Simulation summary

freestanding (111)-oriented film of R3-phase HfO2 (2 cation layers thick), 5.1 × 5.1 × 5.1 Å cell setting, bare surfaces identified by the as-cleaved polarization direction | r²SCAN on r²SCAN+rVV10 geometries (remark: not checked against measurements; the film left that phase as it relaxed, and what it became depends on the search) | slab energy in excess of the bulk crystal divided by the total area of both surfaces: 1.105 J m-2 | relative energy with the bulk monoclinic (P21/c) phase set to zero: 963.3 meV per cation | vacuum level offset ΔE_vac (positive polar face minus negative polar face): 0.00 eV
substrate-free ZrO2 film with a thickness of 6 cation layers, cut parallel to the (001) plane of the polar Pca21 crystal, polar axis c, with 1 × (O added as a peroxide) on each face per 27 Å² cell, faces named by its polarization as cut | r²SCAN+rVV10 (remark: not checked against measurements; the film left that phase as it relaxed, and what it became depends on the search) | slab energy in excess of the bulk crystal and free O2 at 0 K, divided by the total area of both surfaces: 1.773 J m-2 | excess energy over the bulk monoclinic (P21/c) polymorph and free O2 molecules at 0 K: 527.0 meV per cation | vacuum level offset ΔE_vac (positive polar face minus negative polar face): -0.12 eV
free-standing Hf0.5Zr0.5O2 slab (parent phase: tetragonal P42/nmc, orientation: (110), cation layers: 6), indexed on a 3.6 × 3.6 × 5.2 Å cell, Hf and Zr in alternate planes, with 1 × (3 O replaced by 2 N) on each face per 26 Å² cell | PBEsol on r²SCAN+rVV10 geometries (remark: not checked against measurements; the film left that phase as it relaxed, and what it became depends on the search) | surface excess energy per unit area, averaged over the top and bottom surfaces and referenced to the crystal and free NH3 and H2O at 0 K: 4.199 J m-2 | relative energy ΔE with the bulk m-phase (P21/c) and isolated NH3 and H2O at 0 K as reference states: 1252.3 meV per cation | ΔE per 3 O → 2 N substitution (vs. bare film, NH3 in, H2O out, negative if favorable): 3.825 eV | unsigned vacuum potential jump ΔV_vac between opposite faces: 0.04 eV